{"formula": "Rb2Ge2O5", "sg": "Cc, no. 9", "xc": "the Bethe-Salpeter equation (on r²SCAN's bands)", "total oscillator strength of the first bright excitonic transition [per nm³]": 0.19, "exciton singlet–triplet splitting [meV]": 193.9, "oscillator strength of the first bright exciton along its strongest polarization direction [per nm³]": 0.6, "Bethe-Salpeter binding energy Eb of the first singlet exciton [eV]": 0.958, "splitting between the lowest singlet and the lowest bright exciton [meV]": 3, "energy spacing from the lowest singlet exciton (S1) to the first nondark one [meV]": 3}
{"formula": "RbK2Tl2Cl5", "sg": "Immm, no. 71", "xc": "the Bethe-Salpeter equation (on r²SCAN's bands)", "total oscillator strength of the first bright excitonic transition [per nm³]": 1.24, "exciton singlet–triplet splitting [meV]": 351.5, "oscillator strength of the first bright exciton along its strongest polarization direction [per nm³]": 3.7, "Bethe-Salpeter binding energy Eb of the first singlet exciton [eV]": 0.788, "splitting between the lowest singlet and the lowest bright exciton [meV]": 0.000}
{"formula": "baddeleyite-type HfO2", "xc": "the Bethe-Salpeter equation (on r²SCAN's bands)", "total oscillator strength of the first bright excitonic transition [per nm³]": 1.09, "exciton singlet–triplet splitting [meV]": 46.0, "oscillator strength of the first bright exciton along its strongest polarization direction [per nm³]": 3.3, "Bethe-Salpeter binding energy Eb of the first singlet exciton [eV]": 0.591, "splitting between the lowest singlet and the lowest bright exciton [meV]": 0.000, "energy spacing from the lowest singlet exciton (S1) to the first nondark one [meV]": 0.000}
{"formula": "AlPS4", "sg": "P-42c, no. 112", "xc": "the Bethe-Salpeter equation (on r²SCAN's bands)", "total oscillator strength of the first bright excitonic transition [per nm³]": 0.51, "exciton singlet–triplet splitting [meV]": 323.4, "Bethe-Salpeter binding energy Eb of the first singlet exciton [eV]": 1.202, "splitting between the lowest singlet and the lowest bright exciton [meV]": 629}
{"formula": "Pb2(C2O4)Cl2", "sg": "C2/m, no. 12", "xc": "the Bethe-Salpeter equation (on r²SCAN's bands)", "total oscillator strength of the first bright excitonic transition [per nm³]": 0.53, "exciton singlet–triplet splitting [meV]": 553.1, "Bethe-Salpeter binding energy Eb of the first singlet exciton [eV]": 1.495, "splitting between the lowest singlet and the lowest bright exciton [meV]": 906}
{"formula": "SrO2", "sg": "I4/mmm, no. 139", "xc": "the Bethe-Salpeter equation (on r²SCAN's bands)", "total oscillator strength of the first bright excitonic transition [per nm³]": 0.12, "exciton singlet–triplet splitting [meV]": 1106.9, "Bethe-Salpeter binding energy Eb of the first singlet exciton [eV]": 1.812, "splitting between the lowest singlet and the lowest bright exciton [meV]": 0.000}
{"formula": "TlBaBr3", "sg": "R-3, no. 148", "xc": "the Bethe-Salpeter equation (on r²SCAN's bands)", "total oscillator strength of the first bright excitonic transition [per nm³]": 0.73, "exciton singlet–triplet splitting [meV]": 386.9, "oscillator strength of the first bright exciton along its strongest polarization direction [per nm³]": 2.2, "Bethe-Salpeter binding energy Eb of the first singlet exciton [eV]": 0.806, "splitting between the lowest singlet and the lowest bright exciton [meV]": 239}
{"formula": "WO3N2H4", "sg": "P3221, no. 154", "xc": "the Bethe-Salpeter equation (on r²SCAN's bands)", "total oscillator strength of the first bright excitonic transition [per nm³]": 0.10, "exciton singlet–triplet splitting [meV]": 255.5, "oscillator strength of the first bright exciton along its strongest polarization direction [per nm³]": 0.2, "Bethe-Salpeter binding energy Eb of the first singlet exciton [eV]": 1.299, "splitting between the lowest singlet and the lowest bright exciton [meV]": 340, "energy spacing from the lowest singlet exciton (S1) to the first nondark one [meV]": 0.000}
{"formula": "KLiO", "sg": "Cmce", "xc": "the Bethe-Salpeter equation (on r²SCAN's bands)", "total oscillator strength of the first bright excitonic transition [per nm³]": 0.57, "exciton singlet–triplet splitting [meV]": 74.2, "oscillator strength of the first bright exciton along its strongest polarization direction [per nm³]": 1.7, "Bethe-Salpeter binding energy Eb of the first singlet exciton [eV]": 0.744, "splitting between the lowest singlet and the lowest bright exciton [meV]": 0.000, "energy spacing from the lowest singlet exciton (S1) to the first nondark one [meV]": 0.000}
{"formula": "O1-NiO2", "sg": "P-3m1, no. 164", "xc": "the Bethe-Salpeter equation (on r²SCAN's bands)", "total oscillator strength of the first bright excitonic transition [per nm³]": 0.29, "exciton singlet–triplet splitting [meV]": 270.5, "Bethe-Salpeter binding energy Eb of the first singlet exciton [eV]": 0.208, "splitting between the lowest singlet and the lowest bright exciton [meV]": 90}
{"formula": "HgF2·2H2O", "sg": "C2/m, no. 12", "xc": "the Bethe-Salpeter equation (on r²SCAN's bands)", "total oscillator strength of the first bright excitonic transition [per nm³]": 0.33, "exciton singlet–triplet splitting [meV]": 853.6, "Bethe-Salpeter binding energy Eb of the first singlet exciton [eV]": 1.072, "splitting between the lowest singlet and the lowest bright exciton [meV]": 683}
{"formula": "KBS2", "sg": "R-3c, no. 167", "xc": "the Bethe-Salpeter equation (on r²SCAN's bands)", "total oscillator strength of the first bright excitonic transition [per nm³]": 0.65, "exciton singlet–triplet splitting [meV]": 185.3, "oscillator strength of the first bright exciton along its strongest polarization direction [per nm³]": 1.0, "Bethe-Salpeter binding energy Eb of the first singlet exciton [eV]": 1.305, "splitting between the lowest singlet and the lowest bright exciton [meV]": 752, "energy spacing from the lowest singlet exciton (S1) to the first nondark one [meV]": 0.000}